Calculated properties

GGA-PBEsol run on silver copper aluminum sulfide (AgCuAl2S4) (space group I-42m) finished: mean atomic volume = 19.3 Å^3/atom